Simulation summary

With r²SCAN, we obtain for the (110) As1 H1 Sr1 surface (P2_1/m) (t_film = 9.5 Å) an ionization energy of 3.8 eV.